{"formula": "Hf2GaC", "sg": "R3m", "case": "at 8 GPa", "xc": "SCAN+rVV10", "mean Fermi velocity [10⁵ m/s]": 6.272}
{"formula": "Ta₂MnIn", "sg": "#123", "xc": "AM05", "remark": "doubtful", "mean Fermi velocity [10⁵ m/s]": 3.530}